Calculated properties

DFT-PBEsol predicts that BaMgAl2Si (I4mm) has a square-wire resistivity ρ (w = 8 nm, T = 300 K) of 82.2 μΩ·cm.

optB86b-vdW gives NaNbI<sub>2</sub>Cl<sub>6</sub> (P-1, No. 2) a density ρ of 3.27 g/cm^3 and an energy above the lowest-energy combination of other phases of 47 meV atom⁻¹.

r2SCAN+rVV10 predicts that Tl<sub>2</sub>Se<sub>3</sub>(PF<sub>6</sub>)<sub>2</sub> (P1, No. 1) has an atomic volume of 17.6 Å^3/atom.

DFT-r2SCAN predicts that the (110) surface plane of WNiB<sub>2</sub> (P2<sub>1</sub>/m, No. 11) (no spin) has a work function of 5.32 eV.

rev-vdW-DF2 gives ScSCl (P2<sub>1</sub>/m, No. 11) a magnetic moment of 0.00 μB/atom.

an optimally tuned hybrid (PBE-based, with a spin-orbit correction) gives NbSe<sub>2</sub>Cl<sub>2</sub> (C2/m, No. 12) a calculated band gap indirectness (E<sub>dir</sub> − E<sub>g</sub>) from the optimally tuned hybrid of 0.09 eV.

r2SCAN+rVV10 predicts that Rb<sub>2</sub>B<sub>2</sub>Se<sub>7</sub> (C2/c, No. 15) (remark: without LO-TO splitting) has an ω<sub>max</sub>(Γ) of 662 cm^-1.

a symmetry test for piezoelectricity predicts that KTaO<sub>3</sub> (Pm-3m, No. 221) has a magnitude of the longitudinal piezoelectric coefficient d<sub>33</sub> along c of 0.0 pC/N, a maximum electromechanical coupling coefficient k_t² of 0.0 %, a d<sub>33</sub>,max of 0.0 pC/N, a piezoelectric coefficient e<sub>33</sub> along the direction of its maximum of 0.00 C/m2, a largest transverse piezoelectric stress coefficient e<sub>31</sub>,f of a film clamped in plane of 0.00 C/m2 and a maximum piezoelectric voltage constant g<sub>33</sub> of 0 mV m/N.

DFT-r2SCAN gives CaY4Si3 (P-31m) a heat of formation of -0.73 eV atom⁻¹.

r2SCAN+rVV10 predicts that KAuS (Cmcm, No. 63) has a heat of formation of -0.84 eV atom⁻¹.

r2SCAN, for the best-conducting or the mean polarisation gives ordered Hf<sub>0.5</sub>Ti<sub>0.5</sub>N (I4<sub>1</sub>/amd, No. 141) (remark: above a zero of ε1 at 2.85 eV that is too damped to count) an energy of the lowest-lying plasmon mode for the most conducting or the mean polarization of 15.72 eV.

DFT-HSE06 gives Ba<sub>2</sub>AcTaO<sub>6</sub> (R3, No. 146) a magnetic moment of 0.00 μB/atom.

r2SCAN+rVV10 predicts that HgZn<sub>4</sub>Cl<sub>6</sub> (P222<sub>1</sub>, No. 17) has a density ρ of 4.24 g/cm^3, an E<sub>coh</sub> of 2.48 eV atom⁻¹ and a density of states at the Fermi level of 0.055 per eV per atom.

DFT-HSE06 predicts that GaO (P63/mmc) has a calculated minimum direct energy gap of 2.37 eV.

r2SCAN, from the optical spectrum predicts that SrPt<sub>2</sub>Sb<sub>2</sub> (P4/nmm, No. 129) has a plasma frequency ω<sub>p</sub> of the free electrons of 4.22 eV.

DFT-r2SCAN predicts that Rb<sub>6</sub>W<sub>2</sub>MoO<sub>12</sub> (C2/m, No. 12) has a lowest optical phonon frequency at Γ of 13 cm^-1 and a frequency of the highest optical mode at the Γ point (LO–TO splitting included) of 938 cm^-1.